Computed values

- pristine α-quartz SiO2(0001) reconstructed to close the surface with siloxane bridges, reaction BCl3 → BCl2* + Cl* (dissociative adsorption), cell area 1.44 nm²: RPBE//r²SCAN+rVV10 (remark: not checked against measurements; may be largely strain) reaction energy (from the separated reactants to the product) 3.98 eV
- underdense amorphous InGaZnO4 of density 5.53 g/cm³, O atom (bonded to 2 In and 2 Ga at 1.89 to 2.30 Å), undefected host, quenched structure no. 7: DFT-r2SCAN (remark: such values missed their lab check; a learned potential made the glass) quadrupole coupling C_Q of ¹⁷O 3.23 MHz, field-gradient asymmetry η 0.37